First-principles data

hexagonal Mg2Ni (space group No. 180)
functional: r2SCAN
EPC constant λ: 0.27
proportion of the total e-ph coupling strength λ carried by the three lowest-lying branches: 16 %
critical temperature for superconductivity: 0.00 K
anisotropic superconducting transition temperature: 0.00 K
electronic heat capacity coefficient renormalised by electron-phonon coupling: 4.2 mJ/(K² mol of formula units)
DOS at E_F summed over both spin channels: 0.47 per eV per atom

TaIrGa (space group No. 189)
functional: r2SCAN
EPC constant λ: 0.52
proportion of the total e-ph coupling strength λ carried by the three lowest-lying branches: 28 %
critical temperature for superconductivity: 1.3 K
anisotropic superconducting transition temperature: 2.0 K
Tc (McMillan): 1.5 K
Allen–Dynes T_c: 1.5 K

half-Heusler MgCuBi (space group F-43m)
functional: PBEsol + SOC
EPC constant λ: 0.18
proportion of the total e-ph coupling strength λ carried by the three lowest-lying branches: 66 %
critical temperature for superconductivity: 0.00 K
anisotropic superconducting transition temperature: 0.00 K
electronic heat capacity coefficient renormalised by electron-phonon coupling: 1.4 mJ/(K² mol of formula units)
DOS at E_F summed over both spin channels: 0.17 per eV per atom

CaMnCoGe2 (space group I-4m2)
functional: PBEsol
electron-phonon mass enhancement parameter λ of minority-spin carriers: 0.15
minority-spin transport electron-phonon coupling constant: 0.15

BaZn2 (space group No. 15)
functional: r2SCAN
EPC constant λ: 0.74
proportion of the total e-ph coupling strength λ carried by the three lowest-lying branches: 50 %
critical temperature for superconductivity: 2.0 K
anisotropic superconducting transition temperature: 2.0 K
Tc (McMillan): 2.2 K
Allen–Dynes T_c: 2.3 K

La2Y2Rh3 (space group No. 199)
functional: r2SCAN
EPC constant λ: 0.63
proportion of the total e-ph coupling strength λ carried by the three lowest-lying branches: 28 %
critical temperature for superconductivity: 1.3 K
anisotropic superconducting transition temperature: 1.3 K
Tc (McMillan): 1.5 K
Allen–Dynes T_c: 1.5 K

RuSn2 (space group No. 140)
functional: PBEsol + SOC
EPC constant λ: 0.60
proportion of the total e-ph coupling strength λ carried by the three lowest-lying branches: 50 %
critical temperature for superconductivity: 1.8 K
anisotropic superconducting transition temperature: 2.3 K
Tc (McMillan): 2.0 K
Allen–Dynes T_c: 2.1 K

Fe2Ir (space group No. 63)
functional: PBEsol
electron-phonon mass enhancement parameter λ of minority-spin carriers: 0.86
minority-spin transport electron-phonon coupling constant: 0.86

CaF2-type PtGa2
functional: PBEsol + SOC
EPC constant λ: 0.65
proportion of the total e-ph coupling strength λ carried by the three lowest-lying branches: 68 %
critical temperature for superconductivity: 1.9 K
anisotropic superconducting transition temperature: 1.9 K
Tc (McMillan): 2.2 K
Allen–Dynes T_c: 2.3 K
experimental value: superconducting temperature 1.8 K (CaF2 type)

SrAu3Ge (space group P4/nmm)
functional: r2SCAN
EPC constant λ: 1.33
proportion of the total e-ph coupling strength λ carried by the three lowest-lying branches: 47 %
critical temperature for superconductivity: 4.1 K
anisotropic superconducting transition temperature: 4.2 K
Tc (McMillan): 4.2 K
Allen–Dynes T_c: 4.6 K

Ir2P (space group Fm-3m)
functional: r2SCAN
EPC constant λ: 0.25
proportion of the total e-ph coupling strength λ carried by the three lowest-lying branches: 60 %
critical temperature for superconductivity: 0.00 K
anisotropic superconducting transition temperature: 0.00 K
electronic heat capacity coefficient renormalised by electron-phonon coupling: 2.2 mJ/(K² mol of formula units)
DOS at E_F summed over both spin channels: 0.25 per eV per atom

ErAu3 (space group No. 59)
functional: r2SCAN
EPC constant λ: 0.33
proportion of the total e-ph coupling strength λ carried by the three lowest-lying branches: 26 %
critical temperature for superconductivity with the 4f electrons treated as nonmagnetic: 0.00 K
anisotropic superconducting T_c neglecting 4f magnetic moments: 0.00 K
electronic heat capacity coefficient renormalised by electron-phonon coupling: 4.0 mJ/(K² mol of formula units)
DOS at E_F summed over both spin channels: 0.32 per eV per atom

hexagonal trinickel nitride
functional: r2SCAN
EPC constant λ: 0.31
proportion of the total e-ph coupling strength λ carried by the three lowest-lying branches: 19 %
critical temperature for superconductivity: 0.00 K
anisotropic superconducting transition temperature: 0.00 K
electronic heat capacity coefficient renormalised by electron-phonon coupling: 7.2 mJ/(K² mol of formula units)
DOS at E_F summed over both spin channels: 0.59 per eV per atom

HP-LaPdSn
functional: PBEsol + SOC
EPC constant λ: 0.16
proportion of the total e-ph coupling strength λ carried by the three lowest-lying branches: 24 %
critical temperature for superconductivity: 0.00 K
anisotropic superconducting transition temperature: 0.00 K
electronic heat capacity coefficient renormalised by electron-phonon coupling: 2.1 mJ/(K² mol of formula units)
DOS at E_F summed over both spin channels: 0.26 per eV per atom

ZrSiTe (zirconium silicon telluride) (space group No. 129)
functional: r2SCAN
EPC constant λ: 0.20
proportion of the total e-ph coupling strength λ carried by the three lowest-lying branches: 16 %
critical temperature for superconductivity: 0.00 K
anisotropic superconducting transition temperature: 0.00 K
electronic heat capacity coefficient renormalised by electron-phonon coupling: 1.9 mJ/(K² mol of formula units)
DOS at E_F summed over both spin channels: 0.22 per eV per atom

Hf3Ge2 (space group No. 127)
functional: PBEsol + SOC
EPC constant λ: 0.39
proportion of the total e-ph coupling strength λ carried by the three lowest-lying branches: 25 %
critical temperature for superconductivity: 0.23 K
anisotropic superconducting transition temperature: 0.33 K
Tc (McMillan): 0.26 K
Allen–Dynes T_c: 0.27 K